DFT results

When cubic perovskite AlLaO3 (under biaxial strain of +3% in the (110) plane, other dimensions fixed) is calculated with SCAN, the energy relative to the unstrained cell is 28.88 meV/atom and the mean in-plane stress, positive in tension is 13.73 GPa.
When MoHfTi2C4 in No. 12 (uniaxial strain ∥ [010]: -1.2%) is calculated with PET-OMAD-S (machine-learned potential), the energy relative to the unstrained cell is 1.807 meV/atom and the uniaxial stress, positive in tension is -4.620 GPa.
We ran PBEsol on Si3Ge2Sn in No. 44 (-2.4% equibiaxial strain in (001)) and found that its energy relative to the unstrained cell is 11.53 meV/atom and its mean in-plane stress, positive in tension is -3.374 GPa.
We ran PBEsol on Sn2Si3 in No. 8 (+2% equibiaxial strain in (001)) and found that its energy relative to the unstrained cell is 7.265 meV/atom and its mean in-plane stress, positive in tension is 2.244 GPa.
When Be2Mn in P63/mmc (+0.8% biaxial strain in the (0001) plane) is calculated with PET-MAD-S 1.6 (machine-learned potential), the energy relative to the unstrained cell is 1.267 meV/atom and the mean in-plane stress, positive in tension is 3.117 GPa.
When Al2GaIn5N8 in No. 8 (-2.4% equibiaxial strain in (001)) is calculated with GFN1-xTB (tight binding), the energy relative to the unstrained cell is 7.734 meV/atom and the mean in-plane stress, positive in tension is -3.410 GPa.
When AlAg6Sb in No. 25 (+2% strain along the [010] axis, no transverse cell relaxation) is calculated with PET-OMAD-S (machine-learned potential), the energy relative to the unstrained cell is 2.298 meV/atom and the uniaxial stress, positive in tension is 2.019 GPa.
When AlGa2As2Sb in No. 156 (uniaxial strain ∥ [11-20]: +1%) is calculated with PBEsol, the energy relative to the unstrained cell is 0.623 meV/atom and the uniaxial stress, positive in tension is 0.877 GPa.
When AlInZn3O6 in No. 160 (-3.6% strain along the [1-100] axis, no transverse cell relaxation) is calculated with PET-OMat-S (machine-learned potential), the energy relative to the unstrained cell is 10.80 meV/atom and the uniaxial stress, positive in tension is -8.203 GPa.
When BiSbS2 in No. 156 (+1.2% equibiaxial strain in (0001)) is calculated with PET-OMat-S+D3(BJ) (machine-learned potential), the energy relative to the unstrained cell is 1.690 meV/atom and the mean in-plane stress, positive in tension is 0.870 GPa.
When Zr2Br5Cl3 in No. 1 (-1.2% equibiaxial strain in (010)) is calculated with PET-OMat-S+D3(BJ) (machine-learned potential), the energy relative to the unstrained cell is 0.961 meV/atom and the mean in-plane stress, positive in tension is -0.432 GPa.
When Sn2Ge3Se2Te3 in No. 8 (+1.5% equibiaxial strain in (001)) is calculated with PBEsol, the energy relative to the unstrained cell is 3.014 meV/atom and the mean in-plane stress, positive in tension is 1.230 GPa.
When TlFe3Te3 in No. 176 (uniaxial strain ∥ [0001]: +2.4%) is calculated with CHGNet 0.3.0 (machine-learned potential), the energy relative to the unstrained cell is 1.048 meV/atom and the uniaxial stress, positive in tension is 0.397 GPa.
When Mg3ZnO4 in Pm-3m (-4.5% uniaxial strain along [111]) is calculated with PBE, the energy relative to the unstrained cell is 18.63 meV/atom and the uniaxial stress, positive in tension is -13.14 GPa.
When C54 TiSi2 in No. 70 (uniaxial strain ∥ [100]: -0.75%) is calculated with MACE-MPA-0 (machine-learned potential), the energy relative to the unstrained cell is 0.540 meV/atom and the uniaxial stress, positive in tension is -1.708 GPa.
We ran PBEsol on BiTl2SbS4 in No. 12 (sheared by +4.5% between the [100] and [010] axes) and found that its energy relative to the unstrained cell is 6.115 meV/atom and its shear stress is 1.708 GPa.